InGaAlAs3 (space group Pmm2), Cd substituting for In, 1 in 4 by GGA-PBEsol → cell parameter a 4.037 angstrom, unit-cell edge length b 12.35 angstrom, c 5.871 angstrom, mean distance between the dopant and its 4 nearest neighbours 2.602 angstrom, atomic volume change ΔΩ/Ω_0 -0.347 %